TiHBr3* + H* → TiBr3* + H2* on Al-terminated Al3Ti(110) by harmonic transition-state theory on optB88-vdW//rev-vdW-DF2 (remark: the same calculation in rev-vdW-DF2 missed its lab check on barriers; the program warned about an electronic state; the saddle is only one stage's, and another may be higher; DFT didn't follow the whole path) -> lg(k_rev/s⁻¹) at 300 °C, site-normalised, unit coverages 6.5
oxygen vacancy in amorphous mixed In–Ga oxide, metal ratio In:Ga = 1:1, per-site values, averaged by DD-PBE0 + transition-state theory with r²SCAN prefactors (remark: a learned potential made the glass; not checked against measurements; in r2SCAN it would probably ionise first at most sites; a larger cell would probably lower r2SCAN's barrier at most sites) -> lg(k/s⁻¹) of lowest-barrier vacancy hopping at 100 °C in charge state 0 -10.7, lg(k/s⁻¹) of lowest-barrier vacancy hopping at 250 °C in charge state 0 -3.6, lg(k/s⁻¹) of lowest-barrier vacancy hopping at 400 °C in charge state 0 0.4
amorphous Al2O3 bearing 7.2 OH groups per square nanometer, surface O atom (bonded to H and 2 Al; donating an H bond to O; 2.5 Å below the adsorbate-free surface's top heavy atom) beside intact adsorbed Si2Cl6, adsorbed at a surface density of 0.90 × 10¹⁴ per cm² by HSE06 ΔSCF on r²SCAN+rVV10 geometries (remark: its lab check passed, but had no case like this; one small patch, and a learned potential made the glass; the surface is metastable, as it has a lower form; a bond of the surface opens) -> binding energy Eb of the oxygen 1s level with respect to the vacuum level of the surface without adsorbates (calibrated to one measured line) 537.84 eV, binding energy offset of the oxygen 1s photoemission peak from the substrate's own peak 1.85 eV
freestanding (110)-oriented rutile TiO2 (P42/mnm) film 4 cation layers thick, double-sided adsorption, 2 NH3 per side per (2×1) cell of 38 Å² by r²SCAN+rVV10 (remark: not checked against measurements) -> surface stress f along the 5.90 Å cell axis (f > 0 for tension) 0.05 N/m, τ⊥ (surface stress normal to the 5.90 Å cell edge, tension positive) 0.87 N/m, magnitude of the surface shear stress along the 5.90 Å cell edge 0.01 N/m